Calculated properties

At the r2SCAN on HSE06 geometries level, a S dopant on an O site in monoclinic ZrO2 (charge +3, spin 1/2, on the O site with 3 Zr at a mean 2.09 Å, about C1 symmetry) (remark: this charge is never the stable one) shows a spin population summed over all O atoms of 0.46 electrons, a spin population summed over all S atoms of 0.51 electrons and a spin population summed over all Zr atoms of 0.04 electrons.

At the PBEsol on HSE06 geometries level, a Pd dopant on a Zn site in wurtzite ZnO (P6_3mc) (charge +1, spin 3/2, about C3v symmetry) shows a spin population summed over all O atoms of 1.34 electrons, a spin population summed over all Pd atoms of 1.51 electrons and a spin population summed over all Zn atoms of 0.15 electrons.